Computed values

InGaAlP₃ (Imm2) by HSE06@PBE -> calculated min. direct gap 2.287 eV
CsSbP₂O₈ (P-3), uniaxial [0001] strain of -0.8% by HSE06@PBE -> calculated min. direct gap 5.182 eV